Computed values

The (001) face of Sr4IrPd (No. 15) (12.8 Å thick film) was studied in MS-B86bl, where its density of states N(E) averaged over approximately E_F ± 0.2 eV equals 0.575 states/eV per atom.
The (110) face of NbNi2 (No. 63) (7.7 Å thick film) was studied in PBEsol, where its density of states N(E) averaged over approximately E_F ± 0.2 eV equals 0.672 states/eV per atom.
The (110) face of PdNi3B2 (No. 42) (5.6 Å thick film) was studied in r2SCAN (remark: doubtful: the cells may differ in a second way, such as a distortion that only some of them made, so their differences needn't come from the stated change), where its density of states N(E) averaged over approximately E_F ± 0.2 eV equals 0.627 states/eV per atom.
The (110) face of La2PdAl2 (No. 12) (8.4 Å thick film) was studied in r2SCAN, where its density of states N(E) averaged over approximately E_F ± 0.2 eV equals 0.750 states/eV per atom.
Within r2SCAN, the (001) surface of Hf2RuAu6 (C2/m) (12.4 Å film) is found to have a density of states N(E) averaged over approximately E_F ± 0.2 eV of 0.330 states/eV per atom.
Within rVV10, ZrSeTe (No. 186) is found to have a density of states N(E) averaged over approximately E_F ± 0.2 eV of 0.256 states/eV per atom.
Within PBEsol, a film, in (110) orientation, of Ti2TaIr (~9 Å thick) is found to have a density of states N(E) averaged over approximately E_F ± 0.2 eV of 0.960 states/eV per atom.
Within PBEsol, the (001) face of Ta2W (No. 139) (19.5 Å thick film) is found to have a density of states N(E) averaged over approximately E_F ± 0.2 eV of 0.880 states/eV per atom.
Within r2SCAN, MgV2Se4 (No. 12) is found to have a density of states N(E) averaged over approximately E_F ± 0.2 eV of 0.459 states/eV per atom.
The (010) face of Au4ZnGe (No. 70) (6.7 Å thick film) was studied in HSEsol, where its density of states N(E) averaged over approximately E_F ± 0.2 eV equals 0.353 states/eV per atom.
Within PBEsol, the (10-10) face of Sc2Co3Al (No. 194) (4.3 Å thick film) is found to have a density of states N(E) averaged over approximately E_F ± 0.2 eV of 1.274 states/eV per atom, a spin polarization near the Fermi level of -57.44 % and a largest on-site spin moment of 1.253 μ_B.
A film, in (11-20) orientation, of BaCu2Al (≈13-Å-thick layer with the outermost Ba substituted by La, indices in the ordered crystal's lattice basis) was studied in WC, where its density of states N(E) averaged over approximately E_F ± 0.2 eV equals 0.713 states/eV per atom.
The (010) face of Sc3TaNb2C6 (No. 12) (9.5 Å thick film) was studied in r2SCAN, where its density of states N(E) averaged over approximately E_F ± 0.2 eV equals 0.183 states/eV per atom.
Within r2SCAN+rVV10, the (110) face of ZnInSn (No. 216) (9.3 Å thick film) (remark: doubtful) is found to have a density of states N(E) averaged over approximately E_F ± 0.2 eV of 0.447 states/eV per atom.
Within EV93, the (001) surface of AlSn4 (Ccce) (13.2 Å film) (remark: doubtful) is found to have a density of states N(E) averaged over approximately E_F ± 0.2 eV of 0.471 states/eV per atom.
The (11-20) face of SrLaZn2Si2 (No. 164) (10.5 Å thick film) was studied in PBEsol, where its density of states N(E) averaged over approximately E_F ± 0.2 eV equals 0.547 states/eV per atom.
The (100) face of TaRuRhGe (No. 119) (6.0 Å thick film) was studied in r2SCAN+D3(BJ), where its density of states N(E) averaged over approximately E_F ± 0.2 eV equals 0.778 states/eV per atom.
Within LDA, a film, in (110) orientation, of PtPdCu2 (~8 Å thick) is found to have a density of states N(E) averaged over approximately E_F ± 0.2 eV of 1.475 states/eV per atom.
Within PBEsol, the (10-10) face of Co3Ni (No. 194) (8.5 Å thick film) is found to have a density of states N(E) averaged over approximately E_F ± 0.2 eV of 0.840 states/eV per atom, a spin polarization near the Fermi level of -60.62 % and a largest on-site spin moment of 1.854 μ_B.
Rh5InAl4 (No. 123) was studied in vdW-DF3-opt2, where its density of states N(E) averaged over approximately E_F ± 0.2 eV equals 0.282 states/eV per atom.
Within r2SCAN+SOC, the (101) face of Zr4GaSi (No. 124) (8.3 Å thick film) is found to have a density of states N(E) averaged over approximately E_F ± 0.2 eV of 0.876 states/eV per atom.
A freestanding sheet of ScHfTe4 (No. 10) (1L) was studied in rMS-RPBEl, where its density of states N(E) averaged over approximately E_F ± 0.2 eV equals 0.320 states/eV per atom.
A film, in (100) orientation, of Ir2CoZn (~9 Å thick) was studied in PBEsol (remark: doubtful), where its density of states N(E) averaged over approximately E_F ± 0.2 eV equals 1.121 states/eV per atom, its spin polarization near the Fermi level equals -24.56 % and its largest on-site spin moment equals 1.461 μ_B.
The (10-10) face of MgZn2-type KAg2 (5.0 Å thick film) was studied in r2SCAN (remark: doubtful), where its density of states N(E) averaged over approximately E_F ± 0.2 eV equals 0.310 states/eV per atom.